Calculated properties

r²SCAN+U+rVV10 predicts that Tl3Mn2Cl2F5 (space group I4/mmm) has an E_form of -2.2 eV/atom. r2SCAN predicts that tetragonal V5WSi2 (space group P-4m2) has an E_form of -0.5 eV/atom. r²SCAN+rVV10 predicts that tetragonal Ba2SrGaO (space group P4/mmm) has an E_form of -1.4 eV/atom. r²SCAN+rVV10 gives orthorhombic KGaSnTe3 (space group Cmcm) an E_form of -0.6 eV/atom. r²SCAN+rVV10 gives monoclinic Fr2U3S8 (space group C2/m) an E_form of -1.6 eV/atom. r2SCAN predicts that Ti2MnCo (space group P4/mmm) has an E_form of -0.3 eV/atom. r²SCAN+rVV10 predicts that orthorhombic Rb2LiYSb2 (space group Ibam) has an E_form of -0.9 eV/atom. As measured, Sr(H2PO4)2(H2O) (phase not stated) has a formation enthalpy of -819.4 kcal/mol, or -1.974 eV/atom (298 K). r2SCAN predicts that triclinic Sr2P4O12·6H2O (space group P-1) has an E_form of -1.9 eV/atom. r2SCAN predicts that tetragonal Hf2Pd2InBi (space group I-42d) has an E_form of -0.6 eV/atom. r2SCAN gives orthorhombic Y4ZnAl3 (space group Imm2) an E_form of -0.4 eV/atom. r²SCAN+rVV10 predicts that C8H18Cl2N2PtS2 (space group P-1) has an E_form of -0.2 eV/atom. r2SCAN predicts that trigonal Ba3Y2ReO9 (space group P-3m1) has an E_form of -3.1 eV/atom.